Na8GaAl4HSi6BO26F (P1, triclinic) / r2SCAN meta-GGA / depth of the in-gap state of the self-trapped hole 3.41 eV / STH binding energy 1.71 eV
Hf3Zr6N (Cmc2_1, orthorhombic) / r2SCAN meta-GGA / computed electronic band gap 0.00 eV
ScSbS3 (Pnma, orthorhombic), neutral vacancy on the scandium sublattice (VSc), Sc-rich conditions / r2SCAN meta-GGA / E_f 7.73 eV
LiSmSi (P-62m, hexagonal) / vdW-DF-cx (remark: 4f levels left out) / computed electronic band gap 0.00 eV
MgBeSi2N4 (I-4) / HSE06 hybrid DFT / computed minimum direct band gap 4.83 eV
ThTi2O6 (P-31m) / r2SCAN meta-GGA / net magnetization 0.00 μB/atom
Ca4La6IrPd39Al10 (Pmm2, orthorhombic) / r2SCAN meta-GGA / ΔE_f -0.82 eV atom⁻¹
SiNF (Pca2_1, orthorhombic) / r2SCAN meta-GGA / ΔE_f -2.18 eV atom⁻¹
W5Re2Ge2 (I4/mmm, tetragonal) / r2SCAN meta-GGA / modulus of rigidity 156 GPa / elastic modulus 395 GPa
Li4Ag5CuCd4In10S24 (P1, triclinic) / r²SCAN+rVV10 / ΔE_f -0.78 eV atom⁻¹
(10-14)-oriented Y3Ni2RhSb3 surface (P3m1, trigonal), NM calculation / r2SCAN meta-GGA / surface energy 1.27 J/m^2
BiIrO4 (P2_1/c, monoclinic) / r2SCAN meta-GGA / calculated density 10.20 g/cc / E_hull (compound itself excluded from the hull) 28 meV/atom / cohesive energy per atom 4.48 eV atom⁻¹ / D(E_F) 0.44 per eV per atom
BeZn3 (P6_3/mmc, hexagonal) / r²SCAN+rVV10 / modulus of rigidity 45 GPa / elastic modulus 117 GPa
Zn2Al2Se5 (Cc, monoclinic) / HSEsol / net magnetization 0.00 μB/atom
Na2(NH3)2Te (C2/m) / G₀W₀@r²SCAN / computed E_g^G₀W₀ 3.99 eV
KNi10Si5 (P4/m, tetragonal) / r2SCAN meta-GGA / average volume per atom 13.8 Å^3/atom
Li3SiS (R-3m), (0001) surface / r2SCAN meta-GGA / surface energy 0.35 J/m^2
Ca8Sn2Te9 (P-3m1, trigonal) / HSE06 hybrid DFT / computed minimum direct band gap 0.54 eV / computed electronic band gap E_g with SOC included 0.29 eV
Pt2Ga2Al (P-3m1, trigonal) / r2SCAN meta-GGA / average volume per atom 16.2 Å^3/atom
Ca5Ir2ICl (Aea2) / r2SCAN meta-GGA / modulus of rigidity 12 GPa / elastic modulus 32 GPa
Hf4TlGaPbN2 (P3m1) / r2SCAN meta-GGA / calculated density 12.85 g/cc / E_hull (compound itself excluded from the hull) 181 meV/atom / cohesive energy per atom 5.63 eV atom⁻¹ / D(E_F) 0.31 per eV per atom
Cr2Te4O11 (P2_1/c, monoclinic) / r2SCAN meta-GGA / maximum on-site magnetic moment 2.38 μ_B / magnetisation μ_0M 0.00 T / energy gain of the FM state over the most stable alternative spin configuration -2 meV per magnetic atom
NaOH·H2O (Pbca), scheme: MBD-FI, parts: layers / HSE06+TS (on r²SCAN+rVV10's structures) / HSE06 exfoliation energy E_exf with TS dispersion correction 43.6 meV/Å²
Ni3Sn4 (C2/m, monoclinic) / r2SCAN meta-GGA / net magnetization 0.00 μB/atom
Hf7Ir2N6 (R-3m, rhombohedral) / r2SCAN meta-GGA / ΔE_f -1.57 eV atom⁻¹
(001)-oriented TaNi2 surface (I4/mmm, tetragonal), NM calculation / DFT (PBEsol) / work function φ 5.14 eV
Rh3Sn2B (P6/mmm), (21-30) surface / DFT (PBEsol) / work function φ 4.35 eV
Ho2Mn2O7 (Fd-3m, cubic) / r²SCAN+U / modulus of rigidity 124 GPa / elastic modulus 312 GPa
SrIn2GeN4 (I-42m, tetragonal) / r²SCAN+rVV10 / computed electronic band gap 0.61 eV
Hf2TaW3 (P6_3/mmc, hexagonal) / r2SCAN meta-GGA / net magnetization 0.00 μB/atom
Ga(NH2)F2 (Pnma, orthorhombic) / r2SCAN meta-GGA / electron effective mass m* 0.50 m_e
tetragonal zinc fluoride / HSE06 hybrid DFT / computed electronic band gap 6.19 eV; vs measured: band gap 7.0 eV